First-principles data

## Zn2CdTe3 (space group Cmc21)
DFT-PBE results
formation energy from the elements: -0.45 eV/atom

## Ca2BeF6 (space group Immm)
PBE+D3(BJ) results
formation energy from the elements: -3.48 eV/atom

## HfFe6Ge6-type Mn6GdGe6
PBE+U results
formation energy from the elements: -0.29 eV/atom

## VPbH8 (space group #38)
DFT-PBE results
remark: not the ground state
formation energy from the elements: 0.36 eV/atom

## AlGaSc2O6 (space group #146)
DFT (LDA) results
remark: doubtful: it includes the strain energy of another functional's geometry
formation energy from the elements: -3.30 eV/atom

## AlGa2Sb3 (space group #156), P3m1 ordering, 17% unlike pairs
RPBE results
remark: doubtful: it includes the strain energy of another functional's geometry
formation energy from the elements: -0.18 eV/atom

## lutetium orthotantalate (space group #115)
DFT-r2SCAN results
remark: doubtful: it includes the strain energy of another functional's geometry
formation energy from the elements: -3.45 eV/atom

## SnAu2Ag (space group #216)
DFT-PBE results
formation energy from the elements: -0.03 eV/atom